Simulation summary

## Co₉Fe in P6̄m2, hexagonal, 6 GPa
DFT-PBE results
volume: 10.6 Å³/atom